First-principles data

Compound	Symmetry	Case	measured	Method	Result
La	P6₃/mmc	spin-restricted	La (double hexagonal, P63/mmc): density 6.166 g/cm³ (298 K); La (hexagonal, P63/mmc): cohesive energy 4.47 eV per atom	r2SCAN meta-GGA	ρ 6.22 g/cm³; crystal binding energy relative to isolated atoms 3.92 eV atom⁻¹; N(EF) 1.785 per eV per atom
CdAs₂O₆	P3̄1m	(101̄2) slab	-	r2SCAN meta-GGA	ionization energy 7.63 eV